Calculated properties

Q: What does r2SCAN+rVV10 give for SiH2Br2 adsorbed on bare Cu(111) (coverage 1.14 per nm², intact) (remark: at best metastable, as a reacted form is lower in r2SCAN+rVV10)?
A: The shortest bond length between an Br atom of the adsorbate and an Cu atom of the surface is 2.79 Å, the shortest bond length between an Si atom of the adsorbate and an Cu atom of the surface is 2.29 Å, the shortest bond length between an H atom of the adsorbate and an Cu atom of the surface is 1.63 Å, the maximum change in Si–H bond length upon adsorption is 0.205 Å and the maximum change in Br–Si bond length upon adsorption is 0.083 Å.